## TmHg3 in P63/mmc
r²SCAN results
volume: 22.7 Å³ per atom

## TaVRu in I4mm
r²SCAN results
volume: 14.9 Å³ per atom